HfTi3Si4 (Pm), +1.5% biaxial strain in the (001) plane, other dimensions held | DFT (PBE) | density of electronic states g(E) within roughly 0.2 eV on either side of the Fermi level 0.314 states/eV per atom | E(ε) − E(0) 7.099 meV atom⁻¹ | average in-plane normal stress (+ tensile, − compressive) 5.000 GPa
Ga2InAsSb2 (I-4m2) | r2SCAN meta-GGA (remark: doubtful: the k-mesh, or the interpolation on it, may be too coarse) | density of electronic states g(E) within roughly 0.2 eV on either side of the Fermi level 0.358 states/eV per atom
GaTaSi2 (R3m, #160), under 8 GPa pressure | r2SCAN meta-GGA | density of electronic states g(E) within roughly 0.2 eV on either side of the Fermi level 0.496 states/eV per atom | average Fermi velocity 4.173 10⁵ m/s
MnNiSeTe (P3m1) | WC | density of electronic states g(E) within roughly 0.2 eV on either side of the Fermi level 0.457 states/eV per atom | average Fermi velocity 3.900 10⁵ m/s | degree of spin polarisation around E_F 38.48 % | highest spin magnetic moment among all atomic sites 3.908 μB
Nb4P2O (P-6m2, #187), under 2 GPa pressure | rSCAN | density of electronic states g(E) within roughly 0.2 eV on either side of the Fermi level 0.440 states/eV per atom
NbSi4CGe4 (R3m, #160) | MS2 | density of electronic states g(E) within roughly 0.2 eV on either side of the Fermi level 0.377 states/eV per atom
TaMo2CN2 (P-6m2, #187), lattice fixed to that of TaNb2CN2 | DFT (PBEsol) | density of electronic states g(E) within roughly 0.2 eV on either side of the Fermi level 0.326 states/eV per atom | direction-averaged Drude plasma frequency 4.018 eV | ab-plane unscreened plasma frequency 4.055 eV | intraband plasma frequency ω_p (E ∥ c) 3.945 eV | mean ρ_0 × λ over crystal directions 14.09 10⁻¹⁶ Ω m² | (ρλ)_ab 13.79 10⁻¹⁶ Ω m²
β-LiPb (Pm-3m, #221) | revPBE | density of electronic states g(E) within roughly 0.2 eV on either side of the Fermi level 0.367 states/eV per atom | average Fermi velocity 13.29 10⁵ m/s
NbSSe, nanosheet | revPBE | density of electronic states g(E) within roughly 0.2 eV on either side of the Fermi level 0.897 states/eV per atom
TaMoN2 (P63/mmc, #194) | DFT (PBE) | density of electronic states g(E) within roughly 0.2 eV on either side of the Fermi level 0.278 states/eV per atom
HfNbO4 (P-4m2, #115) | RPBE | density of electronic states g(E) within roughly 0.2 eV on either side of the Fermi level 0.658 states/eV per atom
MoF (Fm-3m), at 10 GPa | SCAN | density of electronic states g(E) within roughly 0.2 eV on either side of the Fermi level 1.088 states/eV per atom | average Fermi velocity 3.957 10⁵ m/s
Mn6FeNi (Pm-3, #200) | DFT (PBE) (remark: doubtful: the average over energy may be far from the value at the Fermi level itself, and can even change the other way) | density of electronic states g(E) within roughly 0.2 eV on either side of the Fermi level 1.425 states/eV per atom
alpha-Fe, +3% biaxial strain in (001), no Poisson relaxation | DFT (PBE) | density of electronic states g(E) within roughly 0.2 eV on either side of the Fermi level 1.041 states/eV per atom | average Fermi velocity 3.630 10⁵ m/s | degree of spin polarisation around E_F 33.16 % | highest spin magnetic moment among all atomic sites 2.278 μB | E(ε) − E(0) 25.33 meV atom⁻¹ | average in-plane normal stress (+ tensile, − compressive) 10.67 GPa; vs measured: unstrained Fe (Im-3m): ordered moment = 2.2 μB (for Fe, polarized neutron diffraction)
VPdSi (P-62m, #189) | DFT (PBE) (remark: not the ground state) | density of electronic states g(E) within roughly 0.2 eV on either side of the Fermi level 0.724 states/eV per atom | degree of spin polarisation around E_F 25.15 % | highest spin magnetic moment among all atomic sites 1.105 μB
Nb4CdAlC2 (P-6m2, #187) | DFT (PBE) | density of electronic states g(E) within roughly 0.2 eV on either side of the Fermi level 0.426 states/eV per atom
CaAl2 (I4/mmm) | LAK | density of electronic states g(E) within roughly 0.2 eV on either side of the Fermi level 0.375 states/eV per atom
AuCu3-type ScGa3 | DFT-LDA (remark: doubtful) | density of electronic states g(E) within roughly 0.2 eV on either side of the Fermi level 0.434 states/eV per atom | average Fermi velocity 6.042 10⁵ m/s
ZrTi3Si4 (Pm, #6) | DFT-LDA | density of electronic states g(E) within roughly 0.2 eV on either side of the Fermi level 0.298 states/eV per atom
anatase IrO2 (I41/amd, #141) | WC | density of electronic states g(E) within roughly 0.2 eV on either side of the Fermi level 0.585 states/eV per atom
Fe5Co4Pd (P4/mmm), +1% biaxial strain in the (001) plane | vdW-DF-C09 (remark: doubtful: the k-mesh, or the interpolation on it, may be too coarse) | density of electronic states g(E) within roughly 0.2 eV on either side of the Fermi level 0.748 states/eV per atom | degree of spin polarisation around E_F -59.02 %
PdCd3 (Pm-3m, #221), lattice fixed to that of PdAu3 | DFT-LDA (remark: doubtful) | density of electronic states g(E) within roughly 0.2 eV on either side of the Fermi level 0.276 states/eV per atom
Sr2TiNbO6 (P4/mmm, #123), under 8 GPa pressure | DFT (PBE) | density of electronic states g(E) within roughly 0.2 eV on either side of the Fermi level 0.190 states/eV per atom
Mg2Y (P63/mmc, #194) | WC | density of electronic states g(E) within roughly 0.2 eV on either side of the Fermi level 0.949 states/eV per atom
SnIn (C2/m), on the lattice of AgIn | PBE+D3(BJ) | density of electronic states g(E) within roughly 0.2 eV on either side of the Fermi level 0.453 states/eV per atom
B2 ScAl, +2.4% biaxial strain in (001), no Poisson relaxation | DFT (PBE) | density of electronic states g(E) within roughly 0.2 eV on either side of the Fermi level 0.465 states/eV per atom | average Fermi velocity 4.567 10⁵ m/s | E(ε) − E(0) 10.68 meV atom⁻¹ | average in-plane normal stress (+ tensile, − compressive) 3.458 GPa
Au3Cu3Bi2 (Amm2, #38) | r2SCAN meta-GGA | density of electronic states g(E) within roughly 0.2 eV on either side of the Fermi level 0.351 states/eV per atom
Co3Pt2Cu3 (P4mm, #99) | DFT (PBEsol) | density of electronic states g(E) within roughly 0.2 eV on either side of the Fermi level 0.893 states/eV per atom | degree of spin polarisation around E_F -54.04 % | highest spin magnetic moment among all atomic sites 1.715 μB
SrZrCo4As4 (C2/m, #12), antiferromagnetic order between adjacent (110) planes | DFT (PBEsol) | density of electronic states g(E) within roughly 0.2 eV on either side of the Fermi level 1.167 states/eV per atom | highest spin magnetic moment among all atomic sites 0.003 μB | E − E(FM start) 50.35 meV per Co atom
RuCo (R-3m, #166), applied [11-20]–[0001] shear of +1.12% | DFT (PBEsol) (remark: not the ground state) | density of electronic states g(E) within roughly 0.2 eV on either side of the Fermi level 1.379 states/eV per atom | average Fermi velocity 4.054 10⁵ m/s | degree of spin polarisation around E_F -7.82 % | highest spin magnetic moment among all atomic sites 0.918 μB | E(ε) − E(0) 0.718 meV atom⁻¹ | τ 1.701 GPa
La2VMoN4 (P-6m2, #187), ε_biax = +3% in the (0001) plane | WC | density of electronic states g(E) within roughly 0.2 eV on either side of the Fermi level 0.423 states/eV per atom
Zr2CS MAX phase (P63/mmc, #194), ε_biax = +1.2% in the (11-20) plane | PW91 | density of electronic states g(E) within roughly 0.2 eV on either side of the Fermi level 0.207 states/eV per atom